{"formula": "a-SiO2 (4.1 OH/nm²)", "case": "band of the Si-O stretch of OH bonded to Si (mixed with the bend of OH bonded to Si; motion of the slab's own bonds; the higher in wavenumber of 2 such; one mode per cell) at the reacting site before the step O-H* + SiMe3(NEt2) → O-SiMe2(NEt2)* + CH4, cell area 1.5 nm²", "xc": "DFT (PBEsol)", "remark": "such values missed their lab check in r2SCAN+rVV10; one small patch, and a learned potential made the glass", "harmonic wavenumber [cm-1]": 1057}